Task: estimate the r2SCAN+rVV10 result for C<sub>24</sub>H<sub>28</sub>N<sub>2</sub>O<sub>6</sub> in P-1, no. 2.
Answer: V/N 8.7 Å3/atom